First-principles data

- gaseous Se(OiPr)2, name: diisopropoxoselenium: ωB97X-D3(BJ) central atom–ligand distance d(Se–O) 1.771 angstrom, θ(O–Se–O) 103 degrees